First-principles data

Within PET-OMat-S (machine-learned potential), HfTiCu (space group P4/mmm) is found to have a GH of 51.05 GPa, a polycrystalline Young's modulus (Hill) of 133.5 GPa, a C11 of 183.5 GPa, a C12 of 64.91 GPa, a C13 of 98.21 GPa and a C33 of 150.5 GPa.